DFT results

low-density non-crystalline InGaZnO4 (mass density 5.53 g/cm³), O atom (bonded to 1 In, 1 Ga and 2 Zn; 3.80 Å from the defect) at interstitial H (charge -1; as H on metal; nearest metals Zn at 1.7 Å, Ga at 1.8 Å, Zn at 2.2 Å, Ga at 2.9 Å and Ga at 3.1 Å) by r2SCAN (remark: such values missed their lab check; a learned potential made the glass; usually not the lowest form at this charge) → C_Q(¹⁷O) 3.58 MHz, quadrupolar asymmetry parameter ηQ 0.58